Computed values

HSE06 hybrid DFT gives Pb5SnS5Se (space group Pm) (+1% strain applied along the [100] axis) a maximum distance from Se to its first-shell neighbors of 3.134 Å. r2SCAN+D3(BJ) gives C14H8Se2 (space group P2_1/c) (under biaxial strain of -1% in the (100) plane) a maximum distance from Se to its first-shell neighbors of 1.883 Å. HSE06 hybrid DFT predicts that Cu2CdGeSe2Te2 (space group C2) (under biaxial strain of -1.6% in the (010) plane) has a maximum distance from Se to its first-shell neighbors of 2.676 Å and a relative change in the (010) interplanar spacing of 1.883 %. r2SCAN meta-GGA gives Al2Se3 (space group Pna21) (at 3 GPa) a maximum distance from Se to its first-shell neighbors of 2.741 Å and a volumetric strain of -5.540 %. r2SCAN+D3(BJ) predicts that HfTaW6S12Se4 (space group Imm2) (at 2 GPa) has a maximum distance from Se to its first-shell neighbors of 2.590 Å and a volumetric strain of -3.756 %. r2SCAN+rVV10 predicts that ZrMo2Se4Te2 (space group Cm) (under biaxial strain of +1.5% in the (010) plane) has a maximum distance from Se to its first-shell neighbors of 2.721 Å and a relative change in the (010) interplanar spacing of -0.722 %. HSE06+D3 predicts that hafnium triselenide (space group P2_1/m) (+1% strain applied along the [100] axis) has a maximum distance from Se to its first-shell neighbors of 2.877 Å and a mean transverse normal strain of -0.112 %. rev-vdW-DF2 predicts that VSnS2Se2 (space group Pm) (under biaxial strain of +4.5% in the (100) plane) has a maximum distance from Se to its first-shell neighbors of 2.752 Å and a relative change in the (100) interplanar spacing of -5.149 %.